Calculated properties

| Crystal | Space group | System | Functional | Remark | Result |
|---|---|---|---|---|---|
| Y2Se2Te | Immm, orthorhombic | - | SCAN+rVV10 | doubtful | hole conductivity effective mass (directional harmonic mean) 0.341 m_0 |
| Ti4MoIr5 | P4/mmm, tetragonal | (110) surface, film 4.0 angstroms in thickness | r²SCAN | doubtful | density of states within about 0.2 eV of the Fermi energy 0.832 states/eV per atom |
| BaPdAlSi2 | I-4m2, tetragonal | - | PBEsol | - | B_0 88 GPa |
| Au2Ag2In | R3m, rhombohedral | - | r²SCAN | - | cell parameter a 3.014 Å; length of lattice vector c 35.36 Å |